Within PET-OMat-S (machine-learned potential), Nb2Mo2SeS5 in Pm is found to have a heat of formation of -0.85 eV per atom. Within RPBE, the neutral carbon self-interstitial (Cᵢ) in MoSi₃C₄ in P3m1 (pure-element reservoirs, 32-atom supercell) (remark: doubtful: it includes the strain energy of another functional's geometry) is found to have an E_form of 1.94 eV. Within DFT-PBEsol, B substituting for Si (site 4 of 4) in SnSi4C3Ge2 in Cm (1 in 12) is found to have a DOS within ~0.4 eV of E_F of 0.124 states/eV per atom. A neutral hafnium-site vacancy (V_Hf) (next to 5 C and 1 N) in TiHf₂C₂N in I4mm (simulation box of 30 atoms) was studied in DFT-PBEsol, where its DOS within ~0.4 eV of E_F equals 0.267 states/eV per atom. Within r2SCAN+rVV10, monoclinic zirconium(IV) oxide (010) in P2₁/c (7.8 Å slab) (remark: doubtful: it includes the strain energy of another functional's geometry) is found to have an E_surf of 2.81 J/m². Experiment gives ZrO2 (monoclinic, P21/c) a mean surface energy of 1.9 J/m² (surface enthalpy, derived from experimental data). Within DFT-PBE, the (110) face of niobium monophosphide (NbP) in I4₁md (5.9 Å slab) (remark: doubtful: it includes the strain energy of another functional's geometry) is found to have an E_surf of 2.19 J/m². Within MACE-MPA-0+D3(BJ) (machine-learned potential), In6Se5S in Cm is found to have an atomic volume of 29.7 A^3/atom. InGaSSe in Cm was studied in PBE0@PBE, where its theoretical E_g (direct) equals 2.088 eV. Within HSE06@PBE, the (110) surface of half-Heusler NbRuSb in F-43m (8.7 Å film) is found to have an ionisation energy of 4.43 eV. chalcopyrite ZnSiAs2 in I-42d was studied in DFT-PBEsol, where its atomic volume equals 21.4 A^3/atom. A neutral molybdenum-on-selenium antisite defect (Mo_Se) (site 1 of 4) in WMo₃Se₈ in Pmm2 (simulation box of 24 atoms) was studied in hybrid DFT (HSE06) (remark: doubtful), where its total magnetization of the cell equals 2 Bohr magnetons. Within DFT-PBEsol, ScRuGe (101̄0) in P6̄2m (17.8 Å slab) is found to have a vacuum work function of 4.01 eV. Within revPBE, a neutral germanium-site vacancy (V_Ge) (site 2 of 6) in Ge₆Si in C2/m (in the germanium-rich limit, using a cell of 56 atoms) (remark: doubtful: it includes the strain energy of another functional's geometry) is found to have an E_form of 1.57 eV. Within DFT-PBE, gallium substituting for beryllium (Ga_Be) in BeCo in Pm3̄m (1 in every 16 substituted) is found to have a substitution energy of 0.43 eV. A neutral niobium-site vacancy (V_Nb) (6-fold site) in Ta₂NbN₃ in P3 (simulation box of 36 atoms) was studied in DFT (r2SCAN), where its DOS within ~0.4 eV of E_F equals 0.191 states/eV per atom. Within DFT (r2SCAN), MgZnO₂ in Pmmn is found to have a lattice parameter along the a axis of 2.999 Å, a cell parameter along the b axis of 4.234 Å and a unit cell dimension c of 11.99 Å. Within DFT (r2SCAN), Ru₂Co₃Si₅ (110) in P4/mmm (6.1 Å slab) (remark: doubtful) is found to have a DOS within ~0.2 eV of E_F of 0.410 states/eV per atom. Within HSEsol, a freestanding sheet of Sn₃GeSe₈ in P3̄m1 (layer number N = 1) is found to have an ionisation energy of 6.43 eV. Within HSE06@PBE, MgGeAs2 in I-42d is found to have a theoretical electronic band gap of 1.42 eV. A (001) film of Sc2InN3 (about 10 Å thick ({110} on the underlying cubic axes)) was studied in PW91, where its ionisation energy equals 3.76 eV. The (010) face of zirconium diphosphide (ZrP₂) in Pnma (5.2 Å slab) was studied in DFT-PBEsol, where its vacuum work function equals 4.21 eV. Within DFT-PBEsol, TaOs₂Al (110) in Fm3̄m (6.5 Å slab) is found to have a theoretical electronic band gap of 0.00 eV. A freestanding sheet of SnGeSe₂ in Pmc2₁ (thickness of 4 layers) was studied in DFT (LDA) (remark: doubtful), where its CBM depth below vacuum equals 4.75 eV. Within DFT-PBEsol, a neutral Si vacancy (site 2 of 2) in SiGeO4 in P1 (24-atom cell) (remark: doubtful) is found to have a highest spin magnetic moment among all atomic sites of 0.609 Bohr magnetons. Within DFT-PBEsol, Cs₄Ba₃Na₅ in Amm2 is found to have an atomic volume of 57.1 A^3/atom. The (101̄0) face of niobium hemicarbide (Nb₂C) in P3̄m1 (13.6 Å slab) was studied in DFT-PBE, where its E_surf equals 3.06 J/m². The neutral oxygen self-interstitial (Oᵢ) in Zr₂GeSiO₈ in I4̄ (pure-element reservoirs, 24-atom supercell) was studied in optB88-vdW (remark: doubtful: it includes the strain energy of another functional's geometry), where its E_form equals 2.51 eV. Within AM05, a slab model of the (112̄0) surface of SrGaAl (thickness of about 11 Å, with substitution of the outermost Al by In) is found to have a DOS within ~0.2 eV of E_F of 0.806 states/eV per atom. Within r2SCAN+rVV10, a neutral silicon-site vacancy (V_Si) in LuScSi₂O₇ in C2 (simulation box of 33 atoms) is found to have a theoretical largest gap near E_F of 3.430 eV and a theoretical gap between the highest occupied and lowest unoccupied levels of 1.160 eV. Within DFT-PBE, TaVH (010) in Fdd2 (6.8 Å slab) is found to have a vacuum work function of 4.42 eV. A neutral fluorine interstitial defect (Fᵢ) in BeCdSeS in Pmm2 (pure-element reservoirs, 32-atom supercell) was studied in DFT-PBEsol, where its E_form equals -2.05 eV. Within DFT-PBEsol, Mg₂CdZnO₄ in P3m1 is found to have a lattice parameter along the a axis of 3.325 Å and a unit cell dimension c of 10.78 Å.